{"formula": "an N vacancy near the interface of SiO2 on Si3N4 (model 2)", "case": "4.9 Å into the amorphous Si3N4 from interface 2, at a site bonded to 3 Si", "xc": "TASK", "remark": "one site in one model; shallow levels aren't counted; its rebonding leaves an atom further out short of a bond", "stable charge state q at EF = EV (amorphous Si3N4) [e]": 3, "charge state of lowest formation energy at the conduction band minimum of amorphous Si3N4 [e]": -3}